First-principles data

WC gives FeCo₃ [C2/m, monoclinic] a net moment of 1.80 μB/atom.

DFT-PBE predicts that Ge₂SiC [Pmm2, orthorhombic] (under uniaxial strain of +2% in the [010] direction, other dimensions fixed) has a mean distance to the nearest neighbour of 2.095 Å, a shortest distance from Ge to its first shell of neighbours of 2.159 Å and a longest distance from Ge to its first shell of neighbours of 2.529 Å.